DFT results

F on O's site in amorphous InGaZnO4 (at an O site originally bonded to Zn at 1.92 Å, Zn at 1.95 Å, In at 2.09 Å, Zn at 2.22 Å, Fermi level at the conduction band minimum, against ½F2 and ½O2) was studied in DD-PBE0 (remark: a learned potential made the glass; not checked against measurements; one site in one model), where its E_f (q = +1) equals -0.72 eV.

Within LAK on r²SCAN geometries, an O atom (bonded to 3 In and 1 Zn; 3.32 Å from the defect) at an O vacancy (charge +2; the missing O was bonded to 3 In and 1 Ga; nearest metals Ga at 2.1 Å, In at 2.5 Å, In at 2.5 Å, In at 2.7 Å and In at 3.3 Å) in amorphous In-Ga-Zn oxide (In:Ga:Zn = 3:1:1) (remark: such values missed their lab check; a learned potential made the glass) is found to have a ¹⁷O quadrupole coupling C_Q (eQV_zz/h) of 2.52 MHz.

Within rev-vdW-DF2//r²SCAN+rVV10, the previously adsorbate-free (10-10) face of AlN loaded with 4.3 HCl per square nanometer (0.93 nm² cell) is found to have a vacuum level shift relative to the unmodified surface, referenced to the electrostatic potential deep in the slab of 1.55 eV.

Within PBEsol on HSE06 geometries, a C substitutional on Si next to a Ge substitutional on Si in α-quartz silica (charge +1, spin 1/2, about C1 symmetry, nucleus: Si with 4 O at 1.61 to 1.62 Å, 3.49 Å from the atom with the most spin) is found to have a spin-up minus spin-down electron count in the atom's Voronoi cell of 0.000 electrons.

a shorted MIM capacitor with a wurtzite AlN(0001) dielectric and Pt(111) electrodes (16 cation planes thick, fcc Pt strained to fit the film, abrupt single-domain model) was studied in r²SCAN+rVV10 (remark: the same calculation in HSE06 missed its lab check; an electrode reconstructed), where its electron injection barrier at the electrode from which the polarization points away equals 3.49 eV, its n-type Schottky barrier with polarisation pointing towards the interface equals 3.48 eV, its hole injection barrier at the electrode from which the polarization points away equals 1.44 eV and its EF − EV at the interface that the polarisation points towards equals 1.45 eV.

The reaction O-H* + Hf(OiPr)4 → O-Hf(OiPr)3* + iPrOH (Hf(OiPr)4 = tetraisopropoxohafnium) on amorphous MoO3 surface bearing 4.1 OH groups per square nanometer, a model of the native oxide on Mo metal (1.46 nm² cell, gas at 10 Pa) was studied in transition-state theory on r²SCAN+rVV10 (remark: not checked against measurements; an upper limit; one patch of a glass that a learned potential made; with estimated vibrations), where its Arrhenius activation energy for product desorption into the gas phase at 250 °C equals 0.84 eV, its log10 of the prefactor of desorption of the gaseous product in s⁻¹ at 250 °C equals 15.9 and its log10 k in s⁻¹ for the product desorption step at 250 °C equals 7.7.

An O atom (bonded to 1 In and 2 Ga; 2.78 Å from the defect) at an O vacancy holding two H (charge 0; as two H on metals; the missing O was bonded to 1 In, 1 Ga and 2 Zn; nearest metals In at 1.9 Å, Ga at 2.0 Å, Zn at 2.1 Å, Zn at 2.2 Å and Zn at 3.6 Å) in amorphous mixed oxide of indium, gallium and zinc in the atomic proportions 2:1:1 was studied in HSE06 on r²SCAN geometries (remark: such values missed their lab check; a learned potential made the glass), where its ¹⁷O quadrupole coupling C_Q (eQV_zz/h) equals 5.07 MHz.

Within r2SCAN, wurtzite-structure Ga0.75Sc0.25N with 25% of its cation sites occupied by Al (stress-free, one quasi-random Ga24Sc12Al12N48 cell, single domain) (remark: the same calculation in r2SCAN+rVV10 missed its lab check) is found to have a piezoelectric strain coefficient d33 of 9.7 pm/V, a piezoelectric strain coefficient d31 of -3.8 pm/V, a piezoelectric strain coefficient d15 of -2.9 pm/V and a clamped-film piezoelectric coefficient d33,f along c of 6.31 pm/V.

the polar dissociation of an isolated HONO molecule to N(OH)⁺ and O⁻ by electron impact (parent molecule: nitrous acid) was studied in PBE0-D3(BJ)//ωB97X-D3(BJ) (remark: not checked against measurements), where its thermodynamic energy threshold E_thr at 0 K equals 13.87 eV.

tetragonal (P42/nmc) Hf0.5Zr0.5O2 with Gd on 12.5% of the cation sites, Ti on 6.25% of the cation sites and compensating vacancies on 3.12% of the O sites (stress-free, one quasi-random Hf13Zr13Gd4Ti2O62 cell) was studied in HSE06 (remark: not checked against measurements; the tetragonal cell is distorted, and is tetragonal only on average), where its tr(ε∞)/3 equals 4.47.

cleavage of the SnF(OH)2–F bond in gas-phase SnF2(OH)2 was studied in r²SCAN-D4//ωB97X-D3(BJ) (remark: not checked against measurements), where its BDE(0 K) equals 4.61 eV.

An interstitial C atom in beta-silicon nitride (net spin 0 μB at charge +2 and 1 μB at charge +1) was studied in HSE06 + one-dimensional multiphonon theory (remark: such values missed their lab check badly, and real capture can be far faster), where its hole trapping cross-section at 300 K, direct multiphonon mechanism, trap charge +1 before capture equals 1.4e-18 cm², its hole trapping cross-section at 150 K, direct multiphonon mechanism, trap charge +1 before capture equals 1.1e-19 cm², its hole trapping cross-section at 450 K, direct multiphonon mechanism, trap charge +1 before capture equals 4.2e-18 cm², its nonradiative hole capture coefficient at 300 K, direct multiphonon emission, for a centre initially in charge state +1 equals 1.6e-11 cm³/s and its activation energy of the hole capture cross section near 300 K for charge state +1 equals 0.08 eV.

Within LAK on r²SCAN geometries, an O atom (bonded to 1 In, 1 Ga and 2 Zn; 2.88 Å from the defect) at an O vacancy (charge 0; the missing O was bonded to 2 In, 1 Ga and 1 Zn; nearest metals Zn at 1.8 Å, In at 1.8 Å, Ga at 2.3 Å, In at 2.6 Å and Zn at 3.3 Å) in amorphous mixed oxide of indium, gallium and zinc in the atomic proportions 1:3:6 (remark: such values missed their lab check; a learned potential made the glass; it may ionize in a larger cell) is found to have a ¹⁷O quadrupole coupling C_Q (eQV_zz/h) of -2.58 MHz.

An N atom (in C5H15N2Si; bonded to 2 C and Si, and to Mo of the surface) of reacted SiMe2(NMe2)2 (split into C5H15N2Si (on Mo) and CH3 (on Mo)) on adsorbate-free Mo (110) facet (coverage 0.89 per nm²) was studied in PBEsol ΔSCF on r²SCAN+rVV10 geometries (remark: its lab check passed, but had no case like this; other products may be lower), where its BE(N 1s) relative to the Fermi edge with single-line experimental calibration equals 399.22 eV.

Within LC-ωPBE-D3(BJ)/SMD//B3LYP-D4 with no outer waters, the aqueous conversion of [B(C4H4O6)(OH)2]⁻ (tetrahedral, singlet, ligand bound by 1 alcohol O and 1 carboxyl O, protonated at alcohol O and carboxyl O) to [B(C4H3O6)(OH)(H2O)]⁻ (tetrahedral, singlet, ligand bound by 1 alcohol O and 1 carboxyl O, protonated at alcohol O) (balanced by liquid water; ligand, in any protonation state: L-tartrate) (remark: not checked against measurements) is found to have a Gibbs energy change under standard-state conditions at 25 °C of 7.9 kJ mol⁻¹.

Li single atom + V_Te(top) in free-standing 1H-MoTe2 monolayer was studied in HSE06+rVV10 on r²SCAN+rVV10 geometries (remark: not checked against measurements), where its Eb(top→bottom) through the sheet, referenced to the landing site equals 2.31 eV and its bottom-to-top penetration barrier (Eb) from the as-landed adsorbed state equals 1.79 eV.